Computed values

At the r2SCAN+rVV10 level, a polar o-phase (Pca21) ZrO2 (101) film with 8 layers of metal ions and vacuum on both sides (polarization along c, fluorine substituted for oxygen 2:1 on both surfaces, 2 O replaced per surface per 37 Å² cell) (remark: not checked against measurements; includes the effect of the field from its faces' net charge; it may have no barrier to the lower form; only metastable) shows an excess stress per face along the cell's 5.06 Å edge (positive if tensile) of -1.49 N/m, an excess stress per face perpendicular to the cell's 5.06 Å edge (positive if tensile) of -0.66 N/m and a magnitude of the shear excess stress per face along the cell's 5.06 Å edge of 0.06 N/m.